Computed values

| crystal | symmetry | case | method | remark | result |
|---|---|---|---|---|---|
| PdNiIn₃ | P3m1 | - | DFT-r2SCAN | - | average DOS within approximately ±0.2 eV of the Fermi level 0.283 states/eV per atom |
| vanadium metal (V) | Im3̄m | - | DFT-PBE | - | average DOS within approximately ±0.2 eV of the Fermi level 1.795 states/eV per atom; mean Fermi speed 3.904 10⁵ m/s |
| AuCuIn | Cmcm | (001) surface, 11.3 Å film | PBE+D3(BJ) | - | average DOS within approximately ±0.2 eV of the Fermi level 0.363 states/eV per atom |
| Co₂HfSi₂ | I4/mmm | - | PW91 | - | average DOS within approximately ±0.2 eV of the Fermi level 0.504 states/eV per atom |
| PtPd₃Ni₂Si₃ | Amm2 | (0 1 0) slab, t_film = 5.3 Å | DFT (LDA) | - | average DOS within approximately ±0.2 eV of the Fermi level 0.336 states/eV per atom |
| ordered Sn₀.₂₅Si₀.₇₅ | Pmma | - | DFT-PBE | - | average DOS within approximately ±0.2 eV of the Fermi level 0.149 states/eV per atom |
| ordered ThSi₀.₅Ge₀.₅ | Pmc2₁ | (0 1 0) slab, t_film = 5.9 Å | DFT-PBEsol | - | average DOS within approximately ±0.2 eV of the Fermi level 1.176 states/eV per atom |
| Ti2SeS | P-6m2 | (11-20) surface, 6.6 Å film | DFT-r2SCAN | - | average DOS within approximately ±0.2 eV of the Fermi level 0.651 states/eV per atom |
| Ti2Ag | I4/mmm | (001) surface, 17.8 Å film | DFT-r2SCAN | - | average DOS within approximately ±0.2 eV of the Fermi level 1.150 states/eV per atom |
| LaPd2As2 | I4/mmm | (100) surface, 10.6 Å film | DFT (LDA) | - | average DOS within approximately ±0.2 eV of the Fermi level 0.389 states/eV per atom |
| white tin (elemental tin) | - | (1 0 0) slab, t_film = 8.9 Å | DFT-PBE | - | average DOS within approximately ±0.2 eV of the Fermi level 0.527 states/eV per atom |
| TaFeP | Pnma | (0 0 1) slab, t_film = 6.9 Å | DFT-PBEsol | doubtful | average DOS within approximately ±0.2 eV of the Fermi level 0.907 states/eV per atom |
| ordered Zr₀.₅Hf₀.₅N | P4/mmm | - | revPBE | - | average DOS within approximately ±0.2 eV of the Fermi level 0.302 states/eV per atom; mean Fermi speed 10.35 10⁵ m/s |
| TaMo | - | film with its surfaces parallel to the (010) planes, roughly 9 Å in thickness, a {110} face of the cubic parent, outermost tantalum substituted with niobium | DFT-PBE | - | average DOS within approximately ±0.2 eV of the Fermi level 0.841 states/eV per atom |
| Fe₂Ni | C2/m | (1 0 0) slab, t_film = 18.4 Å | DFT-PBEsol | - | average DOS within approximately ±0.2 eV of the Fermi level 0.955 states/eV per atom; spin polarisation in the vicinity of the Fermi level -25.00 %; maximum local spin moment 2.776 Bohr magnetons |
| Na2LiTe3 | Cmcm | (100) surface, 14.1 Å film | DFT-PBE | - | average DOS within approximately ±0.2 eV of the Fermi level 0.360 states/eV per atom |
| Zr₃Ga₂ | P4/mbm | (1 0 0) slab, t_film = 3.6 Å | DFT-PBE | - | average DOS within approximately ±0.2 eV of the Fermi level 1.524 states/eV per atom |
| PtNiGeSi | Pmn2₁ | (1 0 0) slab, t_film = 3.5 Å | DFT-PBEsol | - | average DOS within approximately ±0.2 eV of the Fermi level 0.633 states/eV per atom |
| Fe2PtPd | Pmmm | - | DFT (LDA) | - | average DOS within approximately ±0.2 eV of the Fermi level 0.691 states/eV per atom; mean Fermi speed 4.169 10⁵ m/s; spin polarisation in the vicinity of the Fermi level -39.47 %; maximum local spin moment 2.804 Bohr magnetons |
| Li₃Ga₂ | R3̄m | (0001) slab, t_film = 9.2 Å | DFT-PBEsol | - | average DOS within approximately ±0.2 eV of the Fermi level 0.444 states/eV per atom |
| MnFeGaAs | P21 | (001) surface, 4.7 Å film | DFT-PBEsol | - | average DOS within approximately ±0.2 eV of the Fermi level 0.567 states/eV per atom; spin polarisation in the vicinity of the Fermi level -33.09 %; maximum local spin moment 2.810 Bohr magnetons |
| D022 TaPd₃ | - | (1 0 0) slab, t_film = 7.9 Å | r2SCAN+rVV10 | - | average DOS within approximately ±0.2 eV of the Fermi level 0.775 states/eV per atom |
| IrCo₄ | C2/m | (0 0 1) slab, t_film = 10.7 Å | DFT-PBE | - | average DOS within approximately ±0.2 eV of the Fermi level 1.363 states/eV per atom; spin polarisation in the vicinity of the Fermi level -45.87 %; maximum local spin moment 1.861 Bohr magnetons |
| SnBi | I-4m2 | (100) surface, 18.6 Å film | DFT-PBE | - | average DOS within approximately ±0.2 eV of the Fermi level 0.506 states/eV per atom |